First-principles data

cubic Mg3NiO4 [Pm-3m], +3% uniaxial strain along [110]; HSE06; highest Γ-point phonon frequency of the simulation cell: 579.9 1/cm; max. atomic spin moment m_s: 1.688 μ_B; strain energy E_s: 7.693 meV atom⁻¹; tension-positive uniaxial stress: 8.743 GPa